Simulation summary

According to MACE-MPA-0 (machine-learned potential), ordered Al₀.₅Ga₀.₅CuO₂ [No. 164] has a lowest zone-center optical phonon frequency (negative if imaginary) of 62.42 cm^-1.
At the PBE+D3(BJ) level, 1T-PtSe₂ [No. 164] (1 GPa) shows a lowest zone-center optical phonon frequency (negative if imaginary) of 160.0 cm^-1.
According to GFN1-xTB (tight binding), a freestanding sheet of GeC has a lowest zone-center optical phonon frequency (negative if imaginary) of 222.2 cm^-1.
At the PET-OMAD-S (machine-learned potential) level, ordered InP₀.₅As₀.₅ [No. 115] (+1.5% (001) biaxial strain) shows a lowest zone-center optical phonon frequency (negative if imaginary) of 59.50 cm^-1.
According to PET-OMat-S (machine-learned potential), LaNi2Ge2 [I4/mmm] (+1% uniaxial strain along [001], other dimensions held) has a lowest zone-center optical phonon frequency (negative if imaginary) of 55.61 cm^-1.
According to MACE-MPA-0+D3(BJ) (machine-learned potential), CTi₂O₆ [No. 5] has a lowest zone-center optical phonon frequency (negative if imaginary) of 75.63 cm^-1.
According to PET-MAD-S 1.6 (machine-learned potential), BaPtIn [No. 187] has a lowest zone-center optical phonon frequency (negative if imaginary) of 54.93 cm^-1.
At the PBEsol level, TiHfO4 [Cmmm] shows a lowest zone-center optical phonon frequency (negative if imaginary) of -157.4 cm^-1, an average electronic part of the relative permittivity of 6.221 and a long-wavelength refractive index n_∞ averaged over polarisation directions of 2.494. Experiment gives TiHfO4 (orthorhombic, Pbcn) a refractive index of 2.2 (film, at 550 nm, annealed, XPS Hf:Ti 0.38:0.62).
According to SevenNet-l3i5 (machine-learned potential), cubic LaAlO₃ (-3% [111] uniaxial strain) has a lowest zone-center optical phonon frequency (negative if imaginary) of 119.1 cm^-1.
According to MACE-MPA-0 (machine-learned potential), PbSnZr2O6 [P4/mmm] has a lowest zone-center optical phonon frequency (negative if imaginary) of -170.7 cm^-1.
At the PBE+D4 level, NaLiC2 [Imm2] (+3% biaxial strain in the (010) plane, other dimensions held) (remark: doubtful) shows a lowest zone-center optical phonon frequency (negative if imaginary) of 182.2 cm^-1.
At the PBE level, omega-Ti (-0.5% [11-20] uniaxial strain) shows a lowest zone-center optical phonon frequency (negative if imaginary) of 135.6 cm^-1.
According to PBEsol, SrMg₂Tl [No. 123] has a lowest zone-center optical phonon frequency (negative if imaginary) of 66.65 cm^-1.
At the GFN1-xTB (tight binding) level, GaB₃N₂P₂ [No. 44] shows a lowest zone-center optical phonon frequency (negative if imaginary) of -66.63 cm^-1.
At the PBE+rVV10L level, KMgScN2 [P-4m2] (+0.8% uniaxial strain along [001]) shows a lowest zone-center optical phonon frequency (negative if imaginary) of 52.29 cm^-1.
At the EAM (force field) level, TiW [No. 65] (+1% (010) biaxial strain) shows a lowest zone-center optical phonon frequency (negative if imaginary) of 101.0 cm^-1.